First-principles data

Calculations on Ca on Ga's site next to Mn on Ga's site in wurtzite GaN (space group P63mc) (net spin 4 μB at charge -1 and 5 μB at charge -2) with DD-r2SCAN (remark: the pair isn't bound at some charges; such values missed their lab check) yield a vertical PL energy, conduction band electron captured by the defect at q = -1 of 0.34 eV, a vertical defect-to-conduction-band transition energy, initial charge -2 of 1.80 eV, a vertical emission energy for radiative capture of a hole by the defect in charge state -2 of 1.89 eV and an optical ionization energy (vertical) for hole detrapping from charge -1 of 3.35 eV.

Calculations on a Ga vacancy defect (VGa) in cubic GaP (net spin moment: 2 μB for charge -1, 1 μB for charge -2) with DD-r2SCAN (remark: such values missed their lab check) yield a vertical PL energy, conduction band electron captured by the defect at q = -1 of 1.23 eV, a vertical defect-to-conduction-band transition energy, initial charge -2 of 1.66 eV, a vertical emission energy for radiative capture of a hole by the defect in charge state -2 of 0.70 eV and an optical ionization energy (vertical) for hole detrapping from charge -1 of 1.12 eV.

Calculations on a B dopant on a C site (BC) in 3C-SiC (space group F4̄3m) (net spin moment: 1 μB for charge 0, 0 μB for charge -1) with hybrid DFT (HSE06) (remark: such energies were too low in their lab check) yield a vertical PL energy, conduction band electron captured by the defect at q = 0 of 1.13 eV, a vertical defect-to-conduction-band transition energy, initial charge -1 of 1.90 eV, a vertical emission energy for radiative capture of a hole by the defect in charge state -1 of 0.33 eV and an optical ionization energy (vertical) for hole detrapping from charge 0 of 1.10 eV.

With HISS, we obtain for a Mg dopant on an In site adjacent to an In vacancy defect (MgIn–VIn) in bixbyite In₂O₃ (In sites with 6 O ligands, mean bond length 2.18 Å, and 6 O ligands, mean bond length 2.19 Å, net spin moment 3 μB when the charge is +1 and 2 μB when it is 0) (remark: the same atoms are lower as another defect; such values missed their lab check) a vertical PL energy, conduction band electron captured by the defect at q = +1 of 1.05 eV and a vertical defect-to-conduction-band transition energy, initial charge 0 of 3.48 eV.

Calculations on C on Al's site next to a vacancy of O in α-Al2O3 (space group R-3c) (net spin 0 μB at charge +1 and 1 μB at charge 0, in a metastable form at charge +1) with DFT (r2SCAN) (remark: it has rearranged away from the named sites; one charge is never the lowest (negative U); such energies were too low in their lab check) yield a vertical PL energy, conduction band electron captured by the defect at q = +1 of 2.38 eV, a vertical defect-to-conduction-band transition energy, initial charge 0 of 5.75 eV, a vertical emission energy for radiative capture of a hole by the defect in charge state 0 of 1.40 eV and an optical ionization energy (vertical) for hole detrapping from charge +1 of 4.77 eV.

Calculations on a vacancy of O next to interstitial H in HfZrO4 (space group Pc) (on the O site with 2 Hf + 2 Zr neighbours at a mean 2.19 Å, net spin 1 μB at charge 0 and 0 μB at charge -1, in a metastable form at charge 0) with hybrid DFT (HSE06) (remark: one charge is never the lowest (negative U); the host also self-traps holes; such energies were too low in their lab check) yield a vertical emission energy for radiative capture of a hole by the defect in charge state -1 of 3.68 eV.

With DD-r2SCAN, we obtain for a native F interstitial (Fᵢ) in α-CaF₂ (net spin moment: 0 μB for charge +1, 1 μB for charge 0) (remark: the spin is unsure; may be a broken-symmetry spin state; such values missed their lab check) a vertical PL energy, conduction band electron captured by the defect at q = +1 of 6.51 eV and an optical ionization energy (vertical) for hole detrapping from charge +1 of 6.25 eV.

Calculations on an O dopant on an As site adjacent to a Ga vacancy defect (OAs–VGa) in zinc blende GaAs (net spin moment: 2 μB for charge 0, 1 μB for charge -1) with hybrid DFT (HSE06) (remark: such energies were too low in their lab check) yield a vertical PL energy, conduction band electron captured by the defect at q = 0 of 0.92 eV and an optical ionization energy (vertical) for hole detrapping from charge 0 of 0.43 eV.

Calculations on a F dopant on an O site (FO) in monoclinic ZrO₂ (O sublattice position coordinated by 3 Zr atoms, mean separation 2.09 Å, total spin magnetization 0 μB (charge state +1), 1 μB (charge state 0)) with HISS (remark: the host also self-traps holes; such values missed their lab check) yield a vertical emission energy for radiative capture of a hole by the defect in charge state 0 of 4.86 eV.

With DFT (r2SCAN), we obtain for an Y dopant on a Hf site adjacent to an O vacancy defect (YHf–VO) in monoclinic HfO₂ (space group P2₁/c) (O sublattice position coordinated by 3 Hf atoms, mean separation 2.08 Å, total spin magnetization 1 μB (charge state 0), 0 μB (charge state -1)) (remark: the host also self-traps holes; such energies were too low in their lab check) a vertical emission energy for radiative capture of a hole by the defect in charge state -1 of 2.90 eV.

With DFT (r2SCAN), we obtain for manganese on the yttrium site in bixbyite Y2O3 (on Y bonded to 6 O at 2.28 Å on average, magnetization 4 μB per cell at charge 0 and 5 μB per cell at charge -1) (remark: such energies were too low in their lab check) a vertical PL energy, conduction band electron captured by the defect at q = 0 of 0.70 eV and a vertical defect-to-conduction-band transition energy, initial charge -1 of 3.77 eV.

Calculations on an Au dopant on an Al site (AuAl) in wurtzite AlN (space group P6₃mc) (net spin moment: 1 μB for charge -1, 0 μB for charge -2) with HISS (remark: such values missed their lab check) yield a vertical PL energy, conduction band electron captured by the defect at q = -1 of 2.64 eV, a vertical defect-to-conduction-band transition energy, initial charge -2 of 4.15 eV, a vertical emission energy for radiative capture of a hole by the defect in charge state -2 of 2.47 eV and an optical ionization energy (vertical) for hole detrapping from charge -1 of 3.97 eV.

Calculations on a Cr dopant on a Ti site (CrTi) in rutile (TiO₂) (net spin moment: 0 μB for charge +2, 1 μB for charge +1) with DFT (r2SCAN) (remark: a lower electronic state was found; depends on the cell's size; such energies were too low in their lab check) yield a vertical PL energy, conduction band electron captured by the defect at q = +2 of 0.99 eV.

Calculations on a Re dopant on a Zn site (ReZn) in B4 ZnO (net spin moment: 1 μB for charge +4, 2 μB for charge +3) with DD-r2SCAN (remark: an unsure charge correction; such values missed their lab check) yield a vertical PL energy, conduction band electron captured by the defect at q = +4 of 1.93 eV and an optical ionization energy (vertical) for hole detrapping from charge +4 of 1.42 eV.

With DFT (r2SCAN), we obtain for a Co dopant on a La site (CoLa) in A-type La₂O₃ (total magnetic moment 3 μB for q = -1 and 2 μB for q = -2, metastable configuration at q = -1) (remark: it has rearranged away from the named sites; such energies were too low in their lab check) a vertical PL energy, conduction band electron captured by the defect at q = -1 of 0.58 eV and a vertical defect-to-conduction-band transition energy, initial charge -2 of 2.58 eV.

Calculations on Zr on Mg's site in MgO (space group Fm-3m) (net spin 1 μB at charge +1 and 2 μB at charge 0) with DD-r2SCAN (remark: such values missed their lab check) yield a vertical PL energy, conduction band electron captured by the defect at q = +1 of 0.34 eV, a vertical defect-to-conduction-band transition energy, initial charge 0 of 2.95 eV, a vertical emission energy for radiative capture of a hole by the defect in charge state 0 of 5.67 eV and an optical ionization energy (vertical) for hole detrapping from charge +1 of 8.29 eV.

Calculations on a Hf dopant on a Ga site adjacent to an O vacancy defect (HfGa–VO) in monoclinic Ga₂O₃ (Ga site with 6 O at avg. 2.00 Å and O site with 4 Ga at avg. 2.01 Å, spin moment 1 μB for charge +2 and 0 μB for charge +1, metastable state at charges +2 and +1) with DFT (r2SCAN) (remark: one charge is never the lowest (negative U); the pair isn't bound at some charges; the host also self-traps holes; such energies were too low in their lab check) yield a vertical emission energy for radiative capture of a hole by the defect in charge state +1 of 0.32 eV and an optical ionization energy (vertical) for hole detrapping from charge +2 of 2.54 eV.

Calculations on a B substitutional adjacent to a Te substitutional (BSi–TeSi) in diamond cubic Si (space group Fd3̄m) (net spin moment: 0 μB for charge +1, 1 μB for charge 0) with HISS (remark: depends on the cell's size; such values missed their lab check) yield a vertical PL energy, conduction band electron captured by the defect at q = +1 of 0.06 eV, a vertical defect-to-conduction-band transition energy, initial charge 0 of 0.10 eV, a vertical emission energy for radiative capture of a hole by the defect in charge state 0 of 1.32 eV and an optical ionization energy (vertical) for hole detrapping from charge +1 of 1.36 eV.

Calculations on a P dopant on a Si site adjacent to O in an interstitial position (P_Si–Oᵢ) in beta-Si₃N₄ (total magnetic moment 1 μB for q = -2 and 0 μB for q = -3, metastable configuration at q = -2) with hybrid DFT (HSE06) (remark: it has rearranged away from the named sites; one charge is never the lowest (negative U); such energies were too low in their lab check) yield a vertical PL energy, conduction band electron captured by the defect at q = -2 of 1.23 eV, a vertical defect-to-conduction-band transition energy, initial charge -3 of 3.73 eV, a vertical emission energy for radiative capture of a hole by the defect in charge state -3 of 2.04 eV and an optical ionization energy (vertical) for hole detrapping from charge -2 of 4.54 eV.

Calculations on S on O's site in α-quartz GeO2 (space group P3121) (net spin 0 μB at charge +2 and 1 μB at charge +1, in a metastable form at charge +1) with hybrid DFT (HSE06) (remark: it has rearranged away from the named sites; the same atoms are lower as another defect; such energies were too low in their lab check) yield a vertical PL energy, conduction band electron captured by the defect at q = +2 of 0.91 eV, a vertical defect-to-conduction-band transition energy, initial charge +1 of 4.21 eV, a vertical emission energy for radiative capture of a hole by the defect in charge state +1 of 1.37 eV and an optical ionization energy (vertical) for hole detrapping from charge +2 of 4.67 eV.

With DD-r2SCAN, we obtain for a Cr dopant on a B site (CrB) in cubic BAs (net spin moment: 2 μB for charge +1, 3 μB for charge 0) (remark: may be a broken-symmetry spin state; such values missed their lab check) a vertical PL energy, conduction band electron captured by the defect at q = +1 of 1.31 eV, a vertical defect-to-conduction-band transition energy, initial charge 0 of 1.70 eV, a vertical emission energy for radiative capture of a hole by the defect in charge state 0 of 0.18 eV and an optical ionization energy (vertical) for hole detrapping from charge +1 of 0.57 eV.

With HISS, we obtain for a C dopant on an O site adjacent to an O vacancy defect (CO–VO) in quartz (SiO₂) (space group P3₂21) (net spin moment: 1 μB for charge +1, 2 μB for charge 0) (remark: the spin is unsure; a lower electronic state was found; such values missed their lab check) a vertical PL energy, conduction band electron captured by the defect at q = +1 of 1.44 eV, a vertical defect-to-conduction-band transition energy, initial charge 0 of 6.87 eV, a vertical emission energy for radiative capture of a hole by the defect in charge state 0 of 2.10 eV and an optical ionization energy (vertical) for hole detrapping from charge +1 of 7.53 eV.

Calculations on the divacancy (VGe–VGe) in diamond-cubic Ge (net spin moment: 2 μB for charge -2, 1 μB for charge -3) with DD-r2SCAN (remark: the spin is unsure; a lower electronic state was found; less sure for a partly filled level; such values missed their lab check) yield a vertical PL energy, conduction band electron captured by the defect at q = -2 of 0.20 eV, a vertical defect-to-conduction-band transition energy, initial charge -3 of 0.28 eV, a vertical emission energy for radiative capture of a hole by the defect in charge state -3 of 0.42 eV and an optical ionization energy (vertical) for hole detrapping from charge -2 of 0.50 eV.

Calculations on B on the N site (BN) in cubic BN (net spin moment: 1 μB for charge -1, 0 μB for charge -2) with hybrid DFT (HSE06) (remark: such energies were too low in their lab check) yield a vertical PL energy, conduction band electron captured by the defect at q = -1 of 1.17 eV, a vertical defect-to-conduction-band transition energy, initial charge -2 of 2.70 eV, a vertical emission energy for radiative capture of a hole by the defect in charge state -2 of 3.09 eV and an optical ionization energy (vertical) for hole detrapping from charge -1 of 4.62 eV.